monoclinic BaPtBi [C2/m] by r2SCAN+rVV10 → reflectance (450 nm) 36 %, reflectance (550 nm) 42 %, reflectance (633 nm) 43 %, reflectance (650 nm) 44 %
orthorhombic Pd3InBi2 [Cmcm] by DFT (r2SCAN) → reflectance (450 nm) 58 %, reflectance (550 nm) 67 %, reflectance (633 nm) 71 %, reflectance (650 nm) 72 %